DFT results

r²SCAN+rVV10 predicts that HBr-dosed m-HfO2(-111), initially clean, at an uptake of 0.8 HBr nm⁻² (1.31 nm² cell) (remark: from a provisional projection) has a pre-modification mean ICOHP of the back bonds to O that survive, at surface Hf that becomes bonded to 1 added Br of -4.89 eV and a mean ICOHP of the intact Hf–O back bonds after modification, for surface Hf bonded to 1 added Br of -4.31 eV.
r²SCAN+rVV10 gives the initially bare amorphous Al2O3 surface at an adsorbed HCl coverage of 14.4 nm⁻² (1.11 nm² cell) (remark: a rebuilt layer, which a real surface needn't reach; from a provisional projection; one patch of a glass that a learned potential made) an initial mean ICOHP of the Al–O back bonds that survive modification, for surface Al that ends up lifted and bonded to 3 added Cl of -6.54 eV and a ⟨ICOHP⟩ of intact Al–O back bonds after modification (lifted surface Al carrying 3 added Cl) of -4.99 eV.
r²SCAN+rVV10 predicts that InGaZnO4 (amorphous, OH-terminated, rearranged) with F substituted for OH at an areal density of 3.4 nm⁻² (1.16 nm² cell) (remark: from a provisional projection; one patch of a glass that a learned potential made) has a pre-modification mean ICOHP of the back bonds to O that survive, at surface In that becomes bonded to 2 added F of -3.18 eV and a mean ICOHP of the intact In–O back bonds after modification, for surface In bonded to 2 added F of -3.25 eV.